Calculated properties

* Si4CSn3 [Pm], +1.6% uniaxial strain along [100]: MACE-MPA-0 (machine-learned potential) volume per atom 22.4 Å³ per atom
* Mg2AsCl [#160]: PBE+D3(BJ) (remark: without LO-TO splitting) highest-frequency Γ mode without LO–TO splitting 326 1/cm
* ordered Hf0.6Ti0.4Te2 [#164]: PBE+D3(BJ) volume per atom 27.0 Å³ per atom
* ordered CdS0.5Te0.5 [#160], at 1.5 GPa: optB88-vdW computed band gap 0.00 eV
* WNb2SnS8 [C2/m]: PBEsol volume per atom 20.9 Å³ per atom
* KAlSiO4 [#159], -1% equibiaxial strain in (0001): AM05 conduction-band effective mass 0.48 m0
* CdHgAsI [R3m], +2.25% biaxial strain in the (11-20) plane: LAK computed band gap 0.00 eV
* In2GaAl3N6 [Cm], -1.2% uniaxial strain along [100]: PBEsol E(ε) − E(0) 1.325 meV atom⁻¹, uniaxial stress (+ tensile, − compressive) -2.814 GPa